Calculated properties

Crystal & Symmetry & Case & Theory & E_kink(unrelaxed) − E_kink(relaxed) [meV] & Total coordination deficit per kink relative to the straight step (r_cut = 2.98 Å) \\
\hline
NiAl & Pm-3m & kink in the step along [1-11] on the (110) surface, unreconstructed, from the vicinal (6 5 -2) surface with kinks 8.3 Å apart and terraces 7.7 Å wide, the sort of kink that has 0.5 fewer Al atoms than the crystal and its terraces would have & DFT-PBEsol & 124 & 1.33 \\